First-principles data

compound, space group, case, method, result
KNbTe2, P63/mmc, -, HSE06, theoretical band gap 0.96 eV
RbCrTiO4, P21/m, -, r2SCAN, volume 14.4 Å³ per atom
TlAuS₂, Pmna, -, r2SCAN, formation energy -0.25 eV per atom
Rb₃La₃Ta₄NbReO₂₁, P1, -, r²SCANh, net magnetic moment 0.00 μB per atom
Ca₂MnO₄, Pbam, (111) slab, r2SCAN, surface energy 0.94 J/m²
ordered Na₀.₅Li₀.₅Pt₂Al₄, P3̄m1, -, r2SCAN, bulk modulus 66 GPa
RaLa₂₄As₂₃, P4/nnc, -, r²SCAN+rVV10, formation energy -1.47 eV per atom
Cs₈Ta₅V₃N₁₆, P4̄3m, -, r2SCAN, net magnetic moment 0.00 μB per atom